Computed values

Crystal & Space group & Case & Functional & Remark & Result \\
\hline
BN & F-43m & interstitial Si, charge +2 & PBEsol & from a small supercell, whose images affect the defect strongly & Si–N interatomic distance (3 closest N neighbours) 1.69 Å; Si–N bond-stretching force constant (3 nearest N neighbours) 23.7 eV/Å²; distance between Si and its 4th closest N neighbour 1.72 Å; Si–N stretching force constant for the 4th nearest N atom 20.3 eV/Å² \\
otherwise uncovered Si$_{0.5}$Ge$_{0.5}$(001)-2×1, commensurate with the silicon lattice at −2.0% strain & - & reaction Si2H5* → SiH2* + SiH3* (decomposition of an adsorbed fragment; the group's SiH3 moves to a surface Si atom that is two bonds from its site, and its Si atom bonds to a surface Ge atom that is two bonds from its site) at the two atoms of one dimer (Si-Si2H5 and Si-H), periodic surface cell, 2.36 nm² & transition-state theory on RPBE//r2SCAN+rVV10 & r2SCAN+rVV10 missed its lab check on barriers; a lower path may exist; one random arrangement of the alloy; the reference surface isn't in its lowest form; this method's largest rise lies between other states & log k (base 10, s⁻¹) relative to the beginning of the reaction pathway, T = 400 °C -0.1; log k (base 10, s⁻¹) relative to the beginning of the reaction pathway, T = 600 °C 3.0; log k (base 10, s⁻¹) relative to the beginning of the reaction pathway, T = 800 °C 5.0; log k (base 10, s⁻¹) relative to the beginning of the reaction pathway, T = 1000 °C 6.3 \\
initially bare InP(110), after adsorbing 5.4 I per nm² & - & 1.47 nm² cell & r2SCAN+rVV10 & a rebuilt layer, which a real surface needn't reach & mean Bader charge before the modification, lifted surface In bonded to 2 I of the added atoms 0.87 e; average Bader atomic charge after the modification, for lifted surface In bonded to 2 of the added I 1.00 e; mean bond length before surface treatment for the retained back bonds to phosphorus of a lifted surface indium atom binding 2 added I 2.509 Å; average post-modification In–P bond distance over the unbroken backbonds of lifted surface In coordinated to 2 added I 2.670 Å \\
baddeleyite (ZrO$_2$) & - & copper on the zirconium site (CuZr), total magnetization (μB): 1 for q = -2, 0 for q = -3 & r2SCAN & the host also self-traps holes; such energies were too low in their lab check & vertical emission energy for radiative hole capture at charge state -3 2.30 eV \\
sapphire (Al$_2$O$_3$) & - & oxygen–chlorine defect pair (O$_{i}$–Cl$_{O}$), 0 charge state, S = 1/2, symmetry close to C1 & r2SCAN on HSE06 geometries & this charge is never the stable one & combined contribution of all aluminum atoms to the net spin magnetisation -0.01 electrons; combined contribution of all chlorine atoms to the net spin magnetisation 0.00 electrons; combined contribution of all oxygen atoms to the net spin magnetisation 1.02 electrons \\
gaseous Hf(OMe)4(NMe3) & - & name: tetramethoxo(trimethylamine)hafnium & ωB97M-V without VV10//ωB97X-D3(BJ) & not checked against measurements & static isotropic electronic polarizability α$_{iso}$ 23.3 Å^3 \\
gas-phase dissociation HfH(NMe2)2 → Hf(NMe2)2 + H & - & - & CCSD(T)//ωB97X-D3(BJ) & not checked against measurements & bond dissociation energy at 0 K 2.82 eV \\
non-crystalline In–Ga–Zn oxide with [In]:[Ga]:[Zn] = 4:1:1 & - & O atom (bonded to 3 In; 3.35 Å from the defect) at an O vacancy with one H 4.1 Å away (charge -1; as H on metal; the missing O was bonded to 3 In and 1 Ga; the metals nearest to the vacant site are In at 1.6 Å, In at 1.7 Å, In at 2.5 Å, In at 3.3 Å and In at 3.4 Å) & LAK on r2SCAN geometries & such values missed their lab check; a learned potential made the glass; it may ionize in a larger cell; metals trap two of the electrons, and in HSE06 such forms are almost never as stable as charge +1 & ¹⁷O quadrupole coupling C_Q (eQV_zz/h) 4.76 MHz \\